When an In atom (neighbours O at 2.04, 2.05, 2.07 and 2.17 Å; nearest metal Zn at 2.92 Å; 2.27 Å from the defect) at an O vacancy (charge +1; the missing O was bonded to 1 In and 2 Zn; nearest metals Zn at 1.9 Å, Zn at 1.9 Å, In at 2.3 Å, Zn at 2.8 Å and Zn at 3.1 Å) in amorphous oxide with a metal composition of In:Ga:Zn = 5:1:6 is calculated with r2SCAN (remark: a learned potential made the glass; it may ionize in a larger cell; this form is never the stable one in HSE06), the spin-up minus spin-down s-electron count in the atomic PAW sphere is 0.007 electrons, the p-projected spin density integrated over the atomic PAW sphere is 0.007 electrons and the spin-up minus spin-down d occupation in the atom's PAW sphere is 0.005 electrons. When an O atom (neighbours Ga at 1.89 Å (which has 4 O), Ga at 1.94 Å (4 O), Zn at 2.05 Å (4 O), Zn at 2.12 Å (4 O); 1.91 Å from the defect) at an O vacancy (charge +1; the missing O was bonded to 1 In, 1 Ga and 1 Zn; nearest metals Ga at 1.6 Å, Zn at 1.8 Å, In at 2.0 Å, Zn at 3.4 Å and In at 3.4 Å) in amorphous InGaZnO4 (cooled at 3 K/ps) is calculated with LAK on r2SCAN geometries (remark: a learned potential made the glass; this form is never the stable one in HSE06), the spin-up minus spin-down s-electron count in the atomic PAW sphere is 0.012 electrons and the p-projected spin density integrated over the atomic PAW sphere is 0.063 electrons. We ran r2SCAN on a Zn atom (neighbours O at 1.94, 1.94 and 1.96 Å; nearest metal Zn at 2.94 Å; 2.03 Å from the defect) at an O vacancy (charge +1; the missing O was bonded to 4 Zn; nearest metals Zn at 1.5 Å, Zn at 2.0 Å, Zn at 2.0 Å, Zn at 2.9 Å and Zn at 3.5 Å) in amorphous Ga-Zn oxide (Ga:Zn = 1:5) (remark: a learned potential made the glass; this form is never the stable one in HSE06) and found that its spin-up minus spin-down s-electron count in the atomic PAW sphere is 0.020 electrons, its p-projected spin density integrated over the atomic PAW sphere is 0.028 electrons and its spin-up minus spin-down d occupation in the atom's PAW sphere is 0.009 electrons. We ran r2SCAN on an In atom (neighbours O at 2.08, 2.13, 2.13, 2.17, 2.34 and 2.50 Å; nearest metal Ga at 2.88 Å; 5.6 Å from the defect) at an O vacancy (charge +1; the missing O was bonded to 1 In, 1 Ga and 1 Zn; nearest metals In at 2.1 Å, Zn at 2.2 Å, Ga at 2.5 Å, Zn at 3.4 Å and Zn at 3.5 Å) in amorphous oxide with a metal composition of In:Ga:Zn = 2:1:2 (remark: a learned potential made the glass; it may ionize in a larger cell; this form is never the stable one in HSE06) and found that its spin-up minus spin-down s-electron count in the atomic PAW sphere is 0.003 electrons, its p-projected spin density integrated over the atomic PAW sphere is 0.002 electrons and its spin-up minus spin-down d occupation in the atom's PAW sphere is 0.001 electrons. We ran LAK on r2SCAN geometries on a Zn atom (neighbours O at 1.88, 1.99, 2.04 and 2.13 Å; nearest metal Zn at 2.75 Å; 5.11 Å from the defect) at an O vacancy (charge +1; the missing O was bonded to 2 Ga and 1 Zn; nearest metals Zn at 1.9 Å, Ga at 2.1 Å, Ga at 2.3 Å, Ga at 3.2 Å and Zn at 3.2 Å) in amorphous Ga-Zn oxide (Ga:Zn = 1:1) (remark: a learned potential made the glass; it may ionize in a larger cell; this form is never the stable one in HSE06) and found that its spin-up minus spin-down s-electron count in the atomic PAW sphere is 0.005 electrons, its p-projected spin density integrated over the atomic PAW sphere is 0.002 electrons and its spin-up minus spin-down d occupation in the atom's PAW sphere is 0.002 electrons. We ran r2SCAN on a Ga atom (neighbours O at 1.83, 1.84, 1.87 and 1.90 Å; nearest metal Zn at 2.96 Å; 2.39 Å from the defect) at interstitial H (charge 0; as H on metal; nearest metals Zn at 1.8 Å, Zn at 1.8 Å, Ga at 2.4 Å, Ga at 2.7 Å and Zn at 3.0 Å) in amorphous In-Ga-Zn oxide (In:Ga:Zn = 1:3:6) (remark: a learned potential made the glass; the structure isn't a minimum in HSE06; this form is never the stable one in HSE06) and found that its spin-up minus spin-down s-electron count in the atomic PAW sphere is -0.002 electrons, its p-projected spin density integrated over the atomic PAW sphere is -0.003 electrons and its spin-up minus spin-down d occupation in the atom's PAW sphere is 0.000 electrons. When a Ga atom (neighbours O at 1.82, 1.85, 1.85 and 1.86 Å; nearest metal Ga at 3.06 Å; 2.46 Å from the defect) at interstitial H (charge 0; as H on metal; nearest metals Zn at 1.7 Å, Ga at 2.0 Å, Zn at 2.3 Å, Ga at 2.5 Å and Ga at 3.4 Å) in amorphous oxide with a metal composition of In:Ga:Zn = 1:1:2 is calculated with HSE06 on r2SCAN geometries (remark: a learned potential made the glass; the structure isn't a minimum in HSE06; this form is never the stable one in HSE06), the spin-up minus spin-down s-electron count in the atomic PAW sphere is -0.002 electrons, the p-projected spin density integrated over the atomic PAW sphere is -0.003 electrons and the spin-up minus spin-down d occupation in the atom's PAW sphere is -0.001 electrons. We ran LAK on r2SCAN geometries on an O atom (neighbours Ga at 1.85 Å (which has 4 O), Ga at 1.93 Å (5 O), Ga at 1.99 Å (5 O); 1.76 Å from the defect) at an O vacancy (charge +1; the missing O was bonded to 3 Ga; nearest metals Ga at 1.5 Å, Ga at 2.4 Å, Ga at 2.7 Å, Ga at 2.8 Å and Ga at 3.1 Å) in amorphous In-Ga-O with In:Ga = 1:5 (remark: a learned potential made the glass; it may ionize in a larger cell; this form is never the stable one in HSE06) and found that its spin-up minus spin-down s-electron count in the atomic PAW sphere is 0.007 electrons and its p-projected spin density integrated over the atomic PAW sphere is 0.035 electrons.